[r2SCAN meta-GGA] SnNb2O6 (space group C2/c), (110) surface, ending in O over Sn, half a plane of O, Nb, 2 O and O: surface energy σ = 0.76 J m-2